First-principles data

crystal	symmetry	system	functional	remark	photon energy at which the absorption coefficient reaches 1 μm⁻¹ [eV]
LiZnGeTaN₄	I4̄	gap: HSE06, wavelength: 589, thickness: 500	r2SCAN with independent particles and HSE06's gap, where absorption reaches 1 per μm	by direct transitions alone, 0.22 eV above the indirect gap	4.01
Dy₉S₈F₁₁	P6₃/mmc	-	r2SCAN+rVV10 with independent particles and HSE06's gap, where absorption reaches 1 per μm	-	3.34